TS of the ligand exchange GeCl4(g) + SiH(CH3)3(g) → GeHCl3(g) + SiCl(CH3)3(g), singlet-state reaction | ωB97X-D3(BJ) | r_Ge–Cl (breaking bond): 2.42 Å | Ge–Cl Mayer BO (bond being broken): 0.58 | r_Si–H (breaking bond): 1.76 Å | Si–H Mayer BO (bond being broken): 0.34 | length of the developing germanium–hydrogen bond: 1.60 Å | Mayer's bond order for the nascent germanium-hydrogen bond: 0.55
first transition state in the aqueous cleavage of the Ge-Cl bond of Ge(OH)3-Cl by HF2⁻, 3 further explicit waters, etchant at 1 mol/L, associative path; at this point: Ge-F forms and H transfer | B3LYP-D4/C-PCM | Ge–Cl_LG distance (LG: leaving group): 2.218 Å | abs(ν_imag): 128 cm^-1 | r(Ge–F, forming): 2.379 Å | ∠(forming bond, bond to LG): 173 °
gaseous GeCl(OH)⁻, doublet, anion of: chloro(hydroxo)germanium | ωB97X-D3(BJ) | R_Ge–Cl: 2.374 Å | R_Ge–O: 1.864 Å | ∠Cl–Ge–O: 93 °
gas-phase ligand-exchange reaction GeH4 + AlCl3 → GeH3Cl + AlHCl2 | ωB97X-D3(BJ) | d(Ge–Cl) of the new bond in the first product: 2.15 Å | Ge–Cl Mayer bond order in the first product (new bond): 1.01 | Hirshfeld charge of Ge in the first product: 0.33 e | r(Al–H) for the bond formed in the second product: 1.56 Å | second-product Mayer bond order for the newly created Al–H bond: 0.96 | net charge on Al in the second product from Hirshfeld population analysis: 0.54 e
gaseous GeCl3(StBu)⁺, doublet, cation of: (tert-butanethiolato)trichlorogermane | ωB97X-D3(BJ) | distance from the germanium centre to a ligand chlorine atom: 2.084 Å | R_Ge–S: 2.312 Å | smallest angle subtended at germanium by two bonded chlorine atoms: 113 ° | largest ∠Cl–Ge–Cl: 114 ° | smallest angle subtended at germanium by its chlorine and sulfur neighbours: 101 ° | maximum bond angle θ(Cl-Ge-S): 109 °
gaseous GeCl2(NH2)2⁻, doublet, anion of: diaminodichlorogermane | ωB97X-D3(BJ) | distance from the germanium centre to a ligand chlorine atom: 2.419 Å | distance from the germanium centre to a ligand nitrogen atom: 1.864 Å | Cl–Ge–Cl angle: 168 ° | smallest angle subtended at germanium by its chlorine and nitrogen neighbours: 93 ° | maximum bond angle θ(Cl-Ge-N): 94 ° | N–Ge–N angle: 111 °
gaseous GeCl2(OH2) | PBE0-D3(BJ) | Ge-Cl bond distance, center to ligand: 2.242 Å | Ge-O bond distance, center to ligand: 2.232 Å | IAO charge on the central Ge: 0.62 e | net Bader charge on the Ge center: 1.18 e
the first transition state in the aqueous cleavage of the Ge-Cl bond of Ge(OH)3-Cl by HF with H3O⁺, 3 further explicit waters, etchant at 1 mol/L, its parts already together, associative path; at this point: Ge-F forms and H transfer | B3LYP-D4/C-PCM | Ge–Cl_LG distance (LG: leaving group): 2.173 Å | abs(ν_imag): 141 cm^-1 | r(Ge–F, forming): 2.422 Å | ∠(forming bond, bond to LG): 179 °
homogeneous gas reaction GeCl4 + SiH3 → GeCl3 + SiH3Cl (abstraction route) | ωB97X-D3(BJ) | first reactant's reacting Ge–Cl bond length: 2.11 Å | Mayer bond order of the first reactant's reacting germanium–chlorine bond: 1.12 | Hirshfeld charge of Ge in the first reactant: 0.42 e
gaseous GeCl2(NH2)⁺, singlet, cation of: amidodichlorogermanium | ωB97X-D3(BJ) | distance from the germanium centre to a ligand chlorine atom: 2.045 Å | R_Ge–N: 1.729 Å | Cl–Ge–Cl angle: 120 ° | ∠Cl–Ge–N: 120 °
intermediate in the aqueous cleavage of the Ge-Cl bond of Ge(OH)3-Cl by F⁻, 3 further explicit waters, etchant at 1 mol/L, associative path; at this point: adduct | B3LYP-D4/C-PCM | Ge–Cl_LG distance (LG: leaving group): 2.405 Å | Ge-F bond length (entering group): 1.841 Å | angle subtended at the central atom by the added group and the leaving group: 180 °
gas-phase insertion reaction of SiCl2 with GeCl4 giving GeCl3SiCl3 | ωB97X-D3(BJ) | first reactant's reacting Ge–Cl bond length: 2.11 Å | Mayer bond order of the first reactant's reacting germanium–chlorine bond: 1.12 | Hirshfeld charge of Ge in the first reactant: 0.42 e
gaseous GeCl(NMe2), name: chloro(dimethylamido)germanium | ωB97X-D3(BJ) | R_Ge–Cl: 2.208 Å | R_Ge–N: 1.813 Å | ∠Cl–Ge–N: 100 °
gaseous GeCl3(StBu), name: (tert-butanethiolato)trichlorogermane | ωB97X-D3(BJ) | distance from the germanium centre to a ligand chlorine atom: 2.122 Å | R_Ge–S: 2.165 Å | smallest angle subtended at germanium by two bonded chlorine atoms: 106 ° | largest ∠Cl–Ge–Cl: 108 ° | smallest angle subtended at germanium by its chlorine and sulfur neighbours: 105 ° | maximum bond angle θ(Cl-Ge-S): 115 °
gaseous GeCl3(NSi2H6), name: trichloro(disilylamino)germane | ωB97X-D3(BJ) | distance from the germanium centre to a ligand chlorine atom: 2.120 Å | R_Ge–N: 1.793 Å | smallest angle subtended at germanium by two bonded chlorine atoms: 107 ° | largest ∠Cl–Ge–Cl: 109 ° | smallest angle subtended at germanium by its chlorine and nitrogen neighbours: 108 ° | maximum bond angle θ(Cl-Ge-N): 112 °
post-reactive complex for GeCl4 + Al(CH3)3 → GeCl3CH3 + Al(CH3)2Cl (ligand exchange, gas phase), multiplicity: singlet | ωB97X-D3(BJ) | scissile Ge–Cl bond distance: 3.61 Å | Mayer bond order (MBO) of the Ge–Cl bond cleaved during the reaction: 0.05 | scissile Al–C bond distance: 3.98 Å | Mayer bond order (MBO) of the Al–C bond cleaved during the reaction: 0.00 | r(Ge–C) for the bond made in the reaction: 1.91 Å | bond order (Mayer) of the Ge–C bond formed on going from reactants to products: 1.11
gaseous GeCl2I, name: dichloroiodogermyl radical | ωB97X-D3(BJ) | distance from the germanium centre to a ligand chlorine atom: 2.145 Å | R_Ge–I: 2.488 Å | Cl–Ge–Cl angle: 107 ° | smallest angle subtended at germanium by its chlorine and iodine neighbours: 109 ° | maximum bond angle θ(Cl-Ge-I): 110 °
gaseous GeCl(NH2)2⁺, singlet, cation of: diamidochlorogermanium | ωB97X-D3(BJ) | R_Ge–Cl: 2.052 Å | distance from the germanium centre to a ligand nitrogen atom: 1.735 Å | ∠Cl–Ge–N: 118 ° | N–Ge–N angle: 123 °
first transition state in the aqueous cleavage of the Ge-Cl bond of Ge(OH)3-Cl by water, 3 further explicit waters, in pure water, associative path; at this point: Ge-O forms | B3LYP-D4/C-PCM | Ge–Cl_LG distance (LG: leaving group): 2.204 Å | abs(ν_imag): 49 cm^-1 | r(Ge–O, forming): 2.580 Å | ∠(forming bond, bond to LG): 172 °
gaseous GeCl(NMe2)2⁻, singlet, anion of: chlorobis(dimethylamido)germanium | ωB97X-D3(BJ) | R_Ge–Cl: 2.392 Å | smallest germanium–nitrogen internuclear separation (central atom to ligand): 1.901 Å | longest Ge(center)–N(ligand) distance: 1.939 Å | smallest angle subtended at germanium by its chlorine and nitrogen neighbours: 94 ° | maximum bond angle θ(Cl-Ge-N): 99 ° | N–Ge–N angle: 94 °
TS of the ligand exchange GeCl4(g) + Zn(C2H5)2(g) → GeCl3CH2CH3(g) + Zn(C2H5)Cl(g), singlet-state reaction | ωB97X-D3(BJ) | r_Ge–Cl (breaking bond): 2.18 Å | Ge–Cl Mayer BO (bond being broken): 0.90 | r_Zn–C (breaking bond): 2.05 Å | Zn–C Mayer BO (bond being broken): 0.66 | length of the developing germanium–carbon bond: 2.51 Å | Mayer's bond order for the nascent germanium-carbon bond: 0.38
GeCl4 + HI → GeCl3I + HCl protolysis transition state in the gas phase, singlet-state reaction | ωB97X-D3(BJ) | r_Ge–Cl (breaking bond): 2.37 Å | Ge–Cl Mayer BO (bond being broken): 0.62 | r_H–I (breaking bond): 1.93 Å | H–I Mayer BO (bond being broken): 0.42 | length of the developing germanium–iodine bond: 2.79 Å | Mayer's bond order for the nascent germanium-iodine bond: 0.66
gaseous GeCl2(OH)2⁺, doublet, cation of: dichlorodihydroxygermane | ωB97X-D3(BJ) | distance from the germanium centre to a ligand chlorine atom: 2.195 Å | distance from the germanium centre to a ligand oxygen atom: 1.702 Å | Cl–Ge–Cl angle: 74 ° | ∠Cl–Ge–O: 117 ° | O–Ge–O angle: 111 °
the transition state of the gas-phase abstraction GeCl4 + CH3 → GeCl3 + CH3Cl, doublet path | ωB97X-D3(BJ) | r_Ge–Cl (breaking bond): 2.33 Å | Ge–Cl Mayer BO (bond being broken): 0.75 | length of the developing carbon–chlorine bond: 2.07 Å | Mayer's bond order for the nascent carbon-chlorine bond: 0.50
gaseous GeCl3(OAc) | PBE0-D3(BJ) | Ge-Cl bond distance, center to ligand: 2.107 Å | d_min(Ge-O), central atom to ligand: 1.789 Å | longest Ge–O distance from central atom to ligand: 2.784 Å | IAO charge on the central Ge: 1.19 e | net Bader charge on the Ge center: 2.12 e
gaseous GeCl2(PH3)⁺, doublet, cation of: dichloro(phosphine)germanium | ωB97X-D3(BJ) | distance from the germanium centre to a ligand chlorine atom: 2.106 Å | R_Ge–P: 2.404 Å | Cl–Ge–Cl angle: 113 ° | ∠Cl–Ge–P: 101 °
gaseous GeCl⁻, triplet, anion of: chlorogermylidyne radical | ωB97X-D3(BJ) | R_Ge–Cl: 2.341 Å
TS of the silylation GeCl4(g) + Si2H6(g) → GeCl3SiH3(g) + SiH3Cl(g), singlet-state reaction | ωB97X-D3(BJ) | r_Ge–Cl (breaking bond): 2.39 Å | Ge–Cl Mayer BO (bond being broken): 0.58 | breaking-bond distance r(Si–Si): 2.51 Å | Mayer bond order of the breaking Si-Si bond: 0.56 | length of the developing germanium–silicon bond: 2.61 Å | Mayer's bond order for the nascent germanium-silicon bond: 0.48
gaseous GeCl2(NMe2), name: dichloro(dimethylamido)germanium | ωB97X-D3(BJ) | distance from the germanium centre to a ligand chlorine atom: 2.168 Å | R_Ge–N: 1.833 Å | Cl–Ge–Cl angle: 107 ° | ∠Cl–Ge–N: 105 °